Simulation summary

SnTc2F8 in C2/m, monoclinic by r²SCAN+rVV10 => effective mass of holes in the b direction 0.68 mₑ, mh at 7° to [100] 1.1 mₑ, m* of holes at 7° from the normal to (001) 6.7 mₑ
RbKB2Br8 in R-3 by r²SCAN+rVV10 => hole effective mass mh* in the (001) plane 5.9 mₑ, c-axis hole effective mass 3.5 mₑ
PtSnO4 in P2/m by DFT (r2SCAN) => effective mass of holes in the b direction 1.5 mₑ, effective mass of holes in a direction inclined at 6° to [101] 1.8 mₑ, effective mass of holes in a direction inclined at 7° to [10−1] 2.5 mₑ
Pb2Cu(BO3)2 in P2_1/c, monoclinic by DFT (r2SCAN) => effective mass of holes in the b direction 3.8 mₑ, m* of holes at 5° from the normal to (001) 4.2 mₑ, mh at 5° to [100] 15 mₑ
Ba2InAlO5 in P63/mmc by DFT (r2SCAN) => hole effective mass mh* in the (001) plane 2.4 mₑ
Ba2Ti3Ir4O18 in P2_1/c, monoclinic by DFT (r2SCAN) => c-axis hole effective mass 1.8 mₑ, effective mass of holes in the b direction 13 mₑ, mh* normal to the bc plane 34 mₑ
Rb2NbCl4F2 in C2/m, monoclinic by r²SCAN+rVV10 => effective mass of holes in the b direction 46 mₑ
La6Al2GeS14 in P3, trigonal by DFT (r2SCAN) => hole effective mass mh* in the (001) plane 2.2 mₑ, c-axis hole effective mass 0.42 mₑ
CuGa5Te8 in C2 by r²SCAN+rVV10 => hole eff. mass (a direction) 0.26 mₑ, effective mass of holes in the b direction 0.65 mₑ, c-axis hole effective mass 2.4 mₑ
Sr2Mg(BO3)2 in C2/m, monoclinic by DFT (r2SCAN) => effective mass of holes in the b direction 1.0 mₑ, hole eff. mass (a direction) 1.8 mₑ, hole effective mass perpendicular to the ab plane 25 mₑ
MnIn3Br5 in I4/mcm, tetragonal by r²SCAN+U+rVV10 => hole effective mass mh* in the (001) plane 0.43 mₑ, c-axis hole effective mass 6.8 mₑ
SrAgF4 in C2/m by DFT (r2SCAN) => m* of holes at 19° from the normal to (001) 9.1 mₑ, effective mass of holes in the b direction 24 mₑ, mh at 19° to [100] 47 mₑ